[PBEsol+D3(BJ)] CaZnAsI (space group R-3m): hole mass (harmonic mean over directions) = 0.286 m_e